Computed values

When the indium–vacancy pair in diamond-cubic Ge (at the measured lattice, charge 0, spin 1/2, about C2h symmetry, nucleus: Ge with 4 Ge at 2.45 to 2.46 Å, 6.34 Å from the atom with the most spin, mean of 2 alike) is calculated with DD-PBE0 on HSE06 geometries (remark: probably depends on the cell's size; sensitive to the k-mesh; the isotropic part lacks core polarization), the isotropic ⁷³Ge hyperfine constant is -6.05 MHz and the anisotropic ⁷³Ge hyperfine coupling constant b (A∥ = a + 2b) is -0.13 MHz.